Computed values

## tetragonal NiPtCo2Fe2 (space group P4mm)
DFT (PBEsol) results
magnetic moment per atom: 1.7 μB/atom

## monoclinic GeHf3O8 (space group C2/m)
PBE+D3(BJ) results
calculated E_gap: 2.4 eV

## monoclinic B6P5N (space group Cm), +3% shear strain between [100] and [010]
DFT (r2SCAN) results
⟨dNN⟩: 1.798 Å
minimum distance from B to its nearest neighbors: 1.629 Å
largest B–ligand distance in the first coordination shell: 1.933 Å

## orthorhombic Pt3Zn3Si2 (space group Pmmm)
DFT (PBEsol) results
heat of formation: -0.3 eV atom⁻¹

## tetragonal CdBi2 (space group I4/mmm)
DFT (LDA) results
remark: doubtful
mean magnitude of the group velocity on the Fermi surface: 9.625 10⁵ m/s

## trigonal MoWS3Se (space group P3m1), -1.6% biaxial strain in the (0001) plane
PBE+D3(BJ) results
mean atomic volume: 17 Å^3/atom

## orthorhombic Sn2La3Ca3 (space group Pmmm)
DFT (PBEsol) results
length of lattice vector a: 4.904 Å
b-axis length: 4.963 Å
cell parameter along the c axis: 10.06 Å
ρ: 5.253 g/cm^3
⟨dNN⟩: 3.473 Å

## trigonal Pt3Se4Te2 (space group P3m1), +2% biaxial strain in the (0001) plane, other dimensions held
r2SCAN+rVV10 results
calculated E_gap: 0.0 eV

## AlIn3N4 (space group P-43m)
WC results
remark: doubtful
harmonic average of the effective mass of holes over crystal directions: 0.914 m0

## monoclinic SnCs4O4 (space group C2/c)
DFT (PBE) results
remark: doubtful
harmonic average of the effective mass of holes over crystal directions: 3.323 m0

## tetragonal Nb2CdSe6 (space group P4_2/mnm)
SevenNet-0 (machine-learned potential) results
min. optical phonon freq. at Γ (imag. as negative): -66.67 cm^-1

## hexagonal ordered Mo0.5W0.5S2 (space group P-6m2)
rev-vdW-DF2 results
length of lattice vector a: 3.169 Å
cell parameter along the c axis: 12.37 Å
ρ: 6.298 g/cm^3
⟨dNN⟩: 2.413 Å

## Hf3Si3N8 (space group R3)
AM05 results
remark: doubtful: it includes the strain energy of another functional's geometry
heat of formation: -1.3 eV atom⁻¹

## rhombohedral Nb4ZrC2N3 (space group R-3m)
DFT (r2SCAN) results
D(E) averaged from about 0.2 eV below to about 0.2 eV above EF: 0.401 states/eV per atom

## layered double perovskite Co2LaBaO6
DFT (r2SCAN) results
D(E) averaged from about 0.2 eV below to about 0.2 eV above EF: 0.464 states/eV per atom
spin polarisation in the vicinity of the Fermi level: -55.38 %
maximum atom-resolved spin moment: 1.967 μ_B

## beta-sodium borohydride (space group P4_2/nmc), started as P-421c
DFT (PBEsol) results
energy relative to the P42/nmc phase: 0.000 meV atom⁻¹